With HSE06, we obtain for tungsten at the indium position complexed with an indium-site vacancy in InGaZnO4 [No. 10] (Ga and Zn ordered in rows, charge -1, spin 1/2, on the In site with 6 O at a mean 2.19 Å and the In site with 6 O at a mean 2.19 Å, about C1 symmetry, nucleus: Zn with 4 O at 1.96 to 2.03 Å, 3.58 Å from the atom with the most spin) (remark: sensitive to the k-mesh) a quadrupole coupling constant of ⁶⁷Zn of 8.56 MHz, an asymmetry parameter of the electric-field-gradient (EFG) tensor of 0.52, a Voronoi spin population of the atom of 0.002 electrons, a s-projected spin magnetization within the atom's PAW sphere of 0.001 electrons, an integrated p spin density inside the atomic PAW sphere of 0.001 electrons and an atomic d spin population ρd (PAW sphere) of 0.001 electrons.

Calculations on grain-boundary diffusion of H along the Σ11 (113)[1-10] symmetric tilt boundary of fcc Au with RPBE (remark: the same calculation in r2SCAN missed its lab check) yield an energy of H in the substitutional position above its ground-state configuration there of 0.22 eV and an energy of interstitial H above the most favourable H configuration there of 0.00 eV.

With PBEsol, we obtain for Ag [No. 225] (under (001)[110] shear, all other stress components relaxed) (remark: past the first instability in r2SCAN) a Cauchy shear stress at 14% shear strain of 5.09 GPa, a Cauchy shear stress at 17.5% shear strain of 5.47 GPa, a Cauchy shear stress at 21% shear strain of 5.55 GPa, a Cauchy shear stress at 24.5% shear strain of 5.43 GPa and a Cauchy shear stress at 28% shear strain of 5.18 GPa.

With HSE06 on r2SCAN+rVV10 geometries, we obtain for zinc blende AlN with Ca on 16.7% of the cation sites and Ge on 16.7% of the cation sites (stress-free, one quasi-random Al32Ca8Ge8N48 cell) (remark: this method missed its lab check) a theoretical band-gap energy (counting any defect levels) of 3.1 eV.

Calculations on silicon at the nitrogen position in zincblende BN (in the q = -1 charge state) with r2SCAN + T-matrix (remark: not checked against measurements; the defect's scattering is probably a little low; a charged defect's resonance can depend on the cell's size) yield a lowest-lying phonon scattering resonance frequency, phase-shift derived, sharp or broad of 13 THz.

Calculations on a surface Hf atom (bonded to 4 O, and to 2 Cl of the adsorbate; 0.8 Å below the adsorbate-free surface's top heavy atom) beside intact adsorbed HfCl4 on bare (001) surface of monoclinic HfO2 (surface concentration Γ = 0.95 nm⁻²) with PBEsol ΔSCF on r2SCAN+rVV10 geometries (remark: its lab check passed, but had no case like this; the surface is metastable, as it has a lower form; partly dissociated, with a bond stretched by over 18%; its calibration, in a metal, may not carry over; a bond of the surface opens; less sure for a transition metal in a compound) yield a Hf 4f7/2 core-level binding energy (CLBE, from the surface's pre-adsorption vacuum level, aligned to one measured peak) of 22.03 eV.

Calculations on Sc single atom + V_Te(top) + V_Te(bottom), same column, in free-standing 1H-MoTe2 monolayer (adsorption geometry, 61-atom sheet under periodic boundary conditions) with r2SCAN+rVV10 yield a highest occupied eigenvalue aligned to the electrostatic vacuum potential on the atom's side of -4.59 eV and an E_LUMO vs. vacuum level on the side with the atom of -3.91 eV.

With r2SCAN on HSE06 geometries, we obtain for boron at the silicon position complexed with an oxygen antisite on the nitrogen site in sinoite (Si2N2O) (spin-1/2 center with charge +1 and roughly C1 symmetry) a total boron spin population of -0.01 electrons, a total nitrogen spin population of 0.92 electrons, a total oxygen spin population of 0.11 electrons and a total silicon spin population of -0.02 electrons.

Calculations on a nitrogen interstitial in cubic La2O3 [No. 206] with HSE06 (remark: a lower state may be missing; r2SCAN misplaces the host's 4f levels; the host's gap may be too narrow; this method missed its lab check) yield a (+3/+2) defect level above the top of the valence band of 1.01 eV, a (+3/+2) defect level below the bottom of the conduction band of 3.94 eV, a (+2/0) defect level above the top of the valence band of 2.05 eV, a (+2/0) defect level below the bottom of the conduction band of 2.89 eV, an acceptor ionization energy (0/−1) of 2.66 eV and a (0/−1) defect level below the bottom of the conduction band of 2.29 eV.

With r2SCAN+rVV10, we obtain for RP Sr4Hf3O10 (film with -2% equibiaxial strain in the (001) plane, P21/c symmetry, Ruddlesden-Popper prototype cell axes, a ≤ b) (remark: this method missed its lab check; the Ruddlesden-Popper cell can't hold tilts that may lower it; r2SCAN+rVV10 missed a lab check of how strain shifts anatase's soft mode) a frequency of the soft mode polarized along a of 111 1/cm, a soft-mode wavenumber along b of 111 1/cm, a polar soft-mode frequency ωSM along c of 258 1/cm, an a-axis soft-mode contribution normalized to the a-axis ionic dielectric constant of 0.14, a soft-mode share of the b-axis lattice permittivity of 0.14 and a relative contribution of the soft mode to the lattice dielectric constant along c of 0.51.

With HSE06-D3(BJ) on r2SCAN+rVV10 geometries, we obtain for a bilayer of BiTeBr (Te-Bi-Br from the bottom) on BiTeBr (Br-Bi-Te from the bottom) sliding from AcB CaB to AcB AbC stacking (stacking notation starts at the bottom, capitals mark anions) (remark: not checked against measurements) a change in electrostatic potential difference across the slab (vacuum above minus vacuum below) of 66.4 mV and a reversible 2D polarisation P⊥ (half the absolute change in perpendicular dipole moment per unit area) of 0.294 pC/m.

With r2SCAN+rVV10, we obtain for the etch step *OH + *OH → *O + H2O(g) (H2O forming from OH and a neighbouring OH; once the site has reacted with 2 HCl) on pristine monoclinic ZrO2(-111) (1.33 nm² surface cell) a Bader charge of the reacting H atom at the transition state of 0.62 e.

Calculations on the gas-phase protolysis MoO2(acac)2 + HCl → MoO2(acac)Cl + Hacac (Hacac: acetylacetone (enol), acac: acetylacetonate) with PW6B95-D3(BJ)//ωB97X-D3(BJ) (remark: the same calculation in ωB97M-V missed its lab check on transition metals' reaction enthalpies) yield a ΔH of reaction at 298 K of 10.3 kJ mol⁻¹.

Calculations on the reaction In-O-H* + InMe3 → In-O-InMe2* + CH4 (next cycle's ligand exchange; following O-H* + InMe3 → O-InMe2* + CH4 and then O-InMe2* + H2O → O-InMe(OH)* + CH4 and then O-InMe(OH)* + H2O → O-In(OH)2* + CH4; the grafted In is bonded to one O and one OH of the surface) on α-cristobalite SiO2(101) surface with 4.9 single silanol groups/nm² (1.63 nm² supercell) with r2SCAN+rVV10 (remark: not checked against measurements; other bonds change too; the reference surface relaxed to a lower form; the starting fragment isn't quite the equation's) yield an energy of the separated products relative to the separated reactants of -1.87 eV, an energy of reaction with all products still adsorbed, relative to the isolated reactants of -2.09 eV and a desorption energy of the gas-phase product of 0.21 eV.

With ωB97M-V/SMD//B3LYP-D4, we obtain for Hf–N bond cleavage in HfF3-NHHf(OH)3 (a cluster model of an oxidized hafnium nitride surface) by OH⁻ in aqueous solution (hydrolysis in 1 M etchant with 3 extra explicit solvent waters) (remark: this method missed its lab check; the metal has fewer neighbors than in many solids, so may react far more easily than its film; the metal may hold too few waters; ωB97M-V's barriers on metals are below measured ones; forms with a further bridge, which can be much lower, were left out) an activation free energy at 25 °C (largest rise from the reactants or any earlier minimum) of 85.2 kJ mol⁻¹ and a lg(k/s⁻¹) per bond from Eyring theory at 25 °C and c(etchant) = 1 mol/L of -2.1.

With r2SCAN+rVV10, we obtain for one Ta atom on free-standing pristine monolayer 1H-WSe2, at 2% biaxial tension (where it lands) (remark: this method missed its lab check) a perpendicular distance from the mid-plane of the sheet of 3.16 Å.

With LAK with a full core hole on r2SCAN geometries, we obtain for an O atom (of a hydroxyl; neighbours Zn at 1.94 Å (which has 4 O), In at 2.06 Å (5 O); H at 0.987 Å; 0.99 Å from the defect) at interstitial H (charge +1; as a hydroxyl; nearest metals Zn at 2.5 Å, In at 2.7 Å, Zn at 2.7 Å, In at 2.8 Å and In at 3.5 Å) in amorphous In-Ga-Zn-O (In:Ga:Zn = 2:1:2) (broadening of 1 eV, energy axis shifted so the ZnO peak matches experiment) (remark: not checked against measurements; a learned potential made the glass; includes a lasting rearrangement of the glass) an O K-edge peak absorption cross section (single peak) of 1.48 Mb.

With RPBE on rescaled r2SCAN geometries, we obtain for an isolated [110] nanowire with a diameter of 0.78 nm, made of TaN [No. 225] (14-atom Ta7N7 repeat unit, axial transport at 300 K) (remark: not checked against measurements) a ballistic conductance at -0.2 eV relative to the Fermi level of 2.84 G₀, a ballistic conductance at -0.1 eV relative to the Fermi level of 2.99 G₀, a ballistic conductance at +0.1 eV relative to the Fermi level of 3.04 G₀ and a ballistic conductance at +0.2 eV relative to the Fermi level of 3.45 G₀.

Calculations on a C atom (bonded to 3 H and N; one of 2 alike) of intact adsorbed 1,3-dimethylimidazol-2-ylidene on hydroxylated anatase TiO2(001) surface (4.7 terminal OH/nm²) (surface concentration Γ = 0.78 nm⁻²) with PBEsol ΔSCF on r2SCAN+rVV10 geometries (remark: the real surface's full reconstruction is left out; at best metastable, as a reacted form is lower) yield a C 1s core-level binding energy (CLBE, from the surface's pre-adsorption vacuum level, aligned to one measured peak) of 291.31 eV.

With one-shot HSE06 on r2SCAN+rVV10 orbitals and geometries, we obtain for a vacuum-separated ZrO2 (100) slab containing 6 cation planes and constructed from the non-centrosymmetric orthorhombic structure (space group Pca2_1) (polar c axis, 1×2 lateral cell of 51 Å², no passivation, 1 substitutional Hf on Zr in the central layers) (remark: not checked against measurements; the doped film is only metastable) a solution energy (taking up monoclinic HfO2 and giving off monoclinic ZrO2) of 0.024 eV per Hf.

With r2SCAN+rVV10, we obtain for a shorted capacitor of polar (Pca21) Hf0.5Zr0.5O2 (001) between Si-ended CoSi2(001) electrodes (8 cation planes thick, ordered alloy, fluorite-type CoSi2 strained to fit the film, abrupt single-domain model, polarization counted from cubic fluorite, with 1/2 O added and 1/2 H added for each outermost cation at its top interface, polarized away from the top interface, at the interface that the polarization points away from) (remark: not checked against measurements; the electrode is strained by up to 5.1%; an electrode reconstructed) a greatest out-of-plane protrusion of the film's O atoms past its interfacial cation layer of 1.30 Å.

With binary-encounter-Bethe (BEB) theory on G0W0 levels//ωB97X-D3(BJ), we obtain for gaseous SbO2 (name: antimony dioxide) (remark: not checked against measurements) a total electron-impact ionization cross section Q_ion(12 eV) of 0.194 Å², a total electron-impact ionization cross section Q_ion(15 eV) of 1.07 Å², a total electron-impact ionization cross section Q_ion(20 eV) of 2.68 Å², a total electron-impact ionization cross section Q_ion(30 eV) of 4.89 Å², a total electron-impact ionization cross section Q_ion(50 eV) of 6.81 Å² and a total electron-impact ionization cross section Q_ion(70 eV) of 7.31 Å².

Calculations on aluminum at the silicon position complexed with a hydrogen interstitial in 4H-SiC [No. 186] (4H polytype, charge 0, on the Si site with 4 C at 1.88 to 1.89 Å, atom: C with 3 Si at 1.85 to 1.87 Å and 1 Al at 1.90 Å, 1.9 Å from the defect) with r2SCAN yield a ground-state Bader charge of C of -2.80 e and a change in C Bader charge relative to the perfect crystal of -0.07 e.

With r2SCAN on r2SCAN+rVV10 geometries, we obtain for a Cl atom (bonded to Al; one of 2 alike) of intact adsorbed AlMeCl2 on Ru(0001) slab with H adatoms in threefold fcc sites at full monolayer coverage (surface concentration Γ = 0.99 nm⁻²) a Bader charge on Cl in the ground state of -0.81 e, a Bader charge on core-ionised Cl, counting the hole's positive charge of -0.03 e, a Bader electron gain ΔN of the adsorbate in response to core ionization (overestimates the transferred charge) of 0.31 and a CLS_max − CLS_min for Cl 2p3/2 over like atoms (initial state) of 0.05 eV.